Q: What does optB88-vdW//r²SCAN+rVV10 give for HfCl4 adsorbed on a full inhibitor layer of butanethiol (bound by BuSH → C4H9S* + H*; 0.7 per nm²) on dried amorphous SiO2, with strained, exposed Si and 1.4 free OH per nm² (1.45 nm² cell) (remark: not checked against measurements; one patch of a glass that a learned potential made; the slab has a lower form)?
A: The molecular adsorption energy (negative if bound) is -1.05 eV.

Q: What does optB88-vdW//r²SCAN+rVV10 give for (ethylcyclopentadienyl)(pyrrolyl)ruthenium adsorbed on a full inhibitor layer of acetylacetone (enol) (bound by Hacac → C5H7O2* + ½ H2; 2.5 per nm²) on clean (0001) surface of ruthenium (1.57 nm² cell) (remark: not checked against measurements)?
A: The molecular adsorption energy (negative if bound) is -1.12 eV.